Calculated properties

Task: estimate the r²SCAN+rVV10 result for polar o-phase (Pca21) Hf₀.₅Zr₀.₅O₂ containing uncompensated O vacancies at a site concentration of 1.56% (one Hf₁₆Zr₁₆O₆₃ quasi-random supercell as a single-domain (111) film, equibiaxial strain of 0%, Voigt axes set with 1 on the long axis and 3 on the polarization vector counted from the fluorite structure) (remark: not checked against measurements).
Answer: C11 391 GPa, C22 396 GPa, C33 373 GPa, C23 126 GPa, C13 114 GPa and C12 153 GPa

Task: estimate the DFT (r2SCAN) result for w-Al₀.₆₇Sc₀.₃₃N:B with B at 8.33% of cation sites ((0001) monodomain film, in-plane biaxial strain -1%, a single quasi-random Al₂₈Sc₁₆B₄N₄₈ configuration) (remark: not checked against measurements).
Answer: C11 309 GPa, C12 157 GPa, C13 124 GPa, C33 215 GPa and C44 91 GPa

Task: estimate the r²SCAN+rVV10 result for wurtzite GaN with 25% Zn and 8.33% W on the cation sublattice (no applied stress, one SQS realization with cell contents Ga₃₂Zn₁₂W₄N₄₈, uniformly poled (one domain)) (remark: not checked against measurements; the gap is narrow, which makes responses unsure).
Answer: C11 290 GPa, C12 121 GPa, C13 97 GPa, C33 319 GPa and C44 75 GPa

Task: estimate the DFT (LDA) result for wz-Zn₀.₆₇Mg₀.₃₃O with Ce and compensating vacancies on 4.17% and 4.17% of the cation lattice sites, respectively (no applied stress, one SQS realization with cell contents Zn₂₈Mg₁₆Ce₂O₄₈, uniformly poled (one domain)) (remark: not checked against measurements).
Answer: C11 173 GPa, C12 108 GPa, C13 95 GPa, C33 133 GPa and C44 40 GPa

Task: estimate the DFT (PBEsol) result for wz-Al₀.₇₅Sc₀.₂₅N with Si and compensating vacancies on 6.25% and 2.08% of the cation lattice sites, respectively (no applied stress, one SQS realization with cell contents Al₃₂Sc₁₂Si₃N₄₈, uniformly poled (one domain)) (remark: not checked against measurements).
Answer: C11 304 GPa, C12 141 GPa, C13 117 GPa, C33 216 GPa and C44 93 GPa

Q: What does DFT (LDA) give for polar Pca2₁ Hf₀.₅Zr₀.₅O₂ with cation-site fractions of 3.12% Mg and 3.12% W (unstressed, one Hf₁₅Zr₁₅MgWO₆₄ special quasi-random structure, single-domain, long axis labelled 1, positive 3 along the polarization relative to the fluorite parent phase) (remark: not checked against measurements)?
A: The C11 is 396 GPa, the C22 is 395 GPa, the C33 is 378 GPa, the C23 is 132 GPa, the C13 is 123 GPa and the C12 is 160 GPa.

Task: estimate the DFT (r2SCAN) result for wurtzite AlN with 25% Mg and 8.33% W on the cation sublattice (no applied stress, one SQS realization with cell contents Al₃₂Mg₁₂W₄N₄₈, uniformly poled (one domain)) (remark: not checked against measurements).
Answer: C11 299 GPa, C12 118 GPa, C13 101 GPa, C33 248 GPa and C44 93 GPa

Task: estimate the DFT (PBEsol) result for wurtzite AlN with 4.17% Sr and 4.17% Ti on the cation sublattice (no applied stress, one SQS realization with cell contents Al₄₄Sr₂Ti₂N₄₈, uniformly poled (one domain)) (remark: not checked against measurements).
Answer: C11 337 GPa, C12 135 GPa, C13 112 GPa, C33 308 GPa and C44 99 GPa

Q: What does DFT (PBEsol) give for polar o-ZrO₂ with 3.12% of the cations replaced by Mg and 1.56% of the O sites left vacant as compensation (one Zr₃₁MgO₆₃ quasi-random supercell as a single-domain (111) film, equibiaxial strain of -3%, Voigt axes set with 1 on the long axis and 3 on the polarization vector counted from the fluorite structure) (remark: not checked against measurements)?
A: The C11 is 406 GPa, the C22 is 382 GPa, the C33 is 356 GPa, the C23 is 131 GPa, the C13 is 139 GPa and the C12 is 178 GPa.

Task: estimate the DFT (r2SCAN) result for wurtzite Al₀.₆₇Sc₀.₃₃N with 4.17% Zn and 4.17% Hf on the cation sublattice (no applied stress, one SQS realization with cell contents Al₂₈Sc₁₆Hf₂Zn₂N₄₈, uniformly poled (one domain)) (remark: not checked against measurements).
Answer: C11 297 GPa, C12 147 GPa, C13 132 GPa, C33 197 GPa and C44 97 GPa

Task: estimate the DFT (r2SCAN) result for polar orthorhombic (Pca21) HfO2 with Al on 6.25% of the cation sites, Sc on 6.25% of the cation sites and compensating vacancies on 3.12% of the O sites (stress-free, one quasi-random Hf28Al2Sc2O62 cell, single domain, axis 1 the long one and 3 along the polarization as counted from fluorite) (remark: not checked against measurements).
Answer: C11 304 GPa, C22 376 GPa, C33 395 GPa, C23 132 GPa, C13 80 GPa and C12 114 GPa

Task: estimate the hybrid DFT (HSE06) result for polar o-Hf₀.₅Zr₀.₅O₂ with 12.5% of the cations replaced by Nd and 3.12% of the O sites left vacant as compensation (unstressed, one Hf₁₄Zr₁₄Nd₄O₆₂ special quasi-random structure, single-domain, long axis labelled 1, positive 3 along the polarization relative to the fluorite parent phase) (remark: not checked against measurements).
Answer: C11 293 GPa, C22 367 GPa, C33 370 GPa, C23 128 GPa, C13 98 GPa and C12 126 GPa

Q: What does DFT (r2SCAN) give for wurtzite GaN with 4.17% Mg and 2.08% Nb on the cation sublattice (no applied stress, one SQS realization with cell contents Ga₄₅Mg₂NbN₄₈, uniformly poled (one domain)) (remark: not checked against measurements)?
A: The C11 is 346 GPa, the C12 is 130 GPa, the C13 is 96 GPa, the C33 is 372 GPa and the C44 is 93 GPa.

Q: What does DFT (r2SCAN) give for polar o-ZrO₂ with 9.38% of the cations replaced by Be and 4.69% of the O sites left vacant as compensation (unstressed, one Zr₂₉Be₃O₆₁ special quasi-random structure, single-domain, long axis labelled 1, positive 3 along the polarization relative to the fluorite parent phase) (remark: not checked against measurements; a more distorted form of the stress-free polar phase is lower)?
A: The C11 is 322 GPa, the C22 is 341 GPa, the C33 is 340 GPa, the C23 is 114 GPa, the C13 is 110 GPa and the C12 is 128 GPa.

Q: What does DFT (PBEsol) give for wz-Al₀.₇₅Sc₀.₂₅N with Zr and compensating vacancies on 6.25% and 2.08% of the cation lattice sites, respectively ((0001) monodomain film, in-plane biaxial strain +2%, a single quasi-random Al₃₂Sc₁₂Zr₃N₄₈ configuration) (remark: not checked against measurements)?
A: The C11 is 273 GPa, the C12 is 139 GPa, the C13 is 127 GPa, the C33 is 128 GPa and the C44 is 113 GPa.

Task: estimate the DFT (r2SCAN) result for wurtzite AlN with La on 33.3% of the cation sites ((0001) film at -2% biaxial strain, one quasi-random Al32La16N48 cell, single domain) (remark: not checked against measurements).
Answer: C11 218 GPa, C12 127 GPa, C13 102 GPa, C33 236 GPa and C44 40 GPa

Task: estimate the r²SCAN+rVV10 result for wurtzite AlN with 4.17% Sr and 4.17% Zr on the cation sublattice (no applied stress, one SQS realization with cell contents Al₄₄Sr₂Zr₂N₄₈, uniformly poled (one domain)) (remark: not checked against measurements).
Answer: C11 354 GPa, C12 138 GPa, C13 114 GPa, C33 329 GPa and C44 106 GPa

Task: estimate the DFT (LDA) result for Hf₀.₅Zr₀.₅O₂ in the polar orthorhombic Pca2_1 structure with Y replacing 6.25% and Ge replacing 3.12% of the cations, charge-balanced by vacancies on 1.56% of the O sites (unstressed, one Zr₁₅Hf₁₄Y₂GeO₆₃ special quasi-random structure, single-domain, long axis labelled 1, positive 3 along the polarization relative to the fluorite parent phase) (remark: not checked against measurements).
Answer: C11 361 GPa, C22 398 GPa, C33 391 GPa, C23 138 GPa, C13 124 GPa and C12 155 GPa

Q: What does DFT (PBEsol) give for Pca2₁ HfO₂ with 12.5% Ti on the cation sites (one Hf₂₈Ti₄O₆₄ quasi-random supercell as a single-domain (111) film, equibiaxial strain of -2%, Voigt axes set with 1 on the long axis and 3 on the polarization vector counted from the fluorite structure) (remark: not checked against measurements)?
A: The C11 is 424 GPa, the C22 is 407 GPa, the C33 is 387 GPa, the C23 is 137 GPa, the C13 is 131 GPa and the C12 is 174 GPa.

Task: estimate the hybrid DFT (HSE06) result for Pca21 Sr:HfO₂ (6.25% Sr on the cation sublattice, 3.12% compensating V_O on the O sublattice, dopants filling adjacent (001) cation planes in sequence) (zero stress, Hf₃₀Sr₂O₆₂ supercell, single domain, axis 1 ∥ long axis, axis 3 ∥ P (fluorite reference)) (remark: not checked against measurements).
Answer: C11 354 GPa, C22 370 GPa, C33 385 GPa, C23 122 GPa, C13 107 GPa and C12 134 GPa

Task: estimate the DFT (PBEsol) result for Hf₀.₅Zr₀.₅O₂ in the polar orthorhombic Pca2_1 structure with La replacing 6.25% and Ti replacing 3.12% of the cations, charge-balanced by vacancies on 1.56% of the O sites (unstressed, one Zr₁₅Hf₁₄La₂TiO₆₃ special quasi-random structure, single-domain, long axis labelled 1, positive 3 along the polarization relative to the fluorite parent phase) (remark: not checked against measurements).
Answer: C11 325 GPa, C22 355 GPa, C33 348 GPa, C23 120 GPa, C13 106 GPa and C12 130 GPa

Q: What does DFT (r2SCAN) give for w-AlN:In with In at 50% of cation sites (no applied stress, one SQS realization with cell contents Al₂₄In₂₄N₄₈, uniformly poled (one domain)) (remark: not checked against measurements)?
A: The C11 is 294 GPa, the C12 is 123 GPa, the C13 is 100 GPa, the C33 is 299 GPa and the C44 is 78 GPa.

Q: What does r²SCAN+rVV10 give for HfO₂ in the polar orthorhombic Pca2_1 structure with Y replacing 6.25% and Si replacing 3.12% of the cations, charge-balanced by vacancies on 1.56% of the O sites (unstressed, one Hf₂₉Y₂SiO₆₃ special quasi-random structure, single-domain, long axis labelled 1, positive 3 along the polarization relative to the fluorite parent phase) (remark: not checked against measurements)?
A: The C11 is 358 GPa, the C22 is 384 GPa, the C33 is 391 GPa, the C23 is 129 GPa, the C13 is 118 GPa and the C12 is 140 GPa.

Task: estimate the DFT (PBEsol) result for polar orthorhombic (Pca21) HfO2 with B on 6.25% of the cation sites and compensating vacancies on 1.56% of the O sites (stress-free, one quasi-random Hf30B2O63 cell, single domain, axis 1 the long one and 3 along the polarization as counted from fluorite) (remark: not checked against measurements).
Answer: C11 339 GPa, C22 358 GPa, C33 368 GPa, C23 122 GPa, C13 112 GPa and C12 129 GPa